DFT results

RPBE ΔSCF on r²SCAN+rVV10 geometries run on Mo(110) surface with a 1/2 ML (2×1) oxygen overlayer in threefold sites, surface Mo atom (bonded to O, H and 10 Mo; 1.2 Å below the adsorbate-free surface's top heavy atom; one of 2 alike) beside adsorbed atomic H, coverage 0.89 × 10¹⁴ cm⁻² finished: core-level Mo 3d5/2 binding energy (from the Fermi level, calibrated to one measured line) = 228.01 eV, core-level Mo 3d5/2 binding-energy shift (relative to the substrate's own line) = 0.11 eV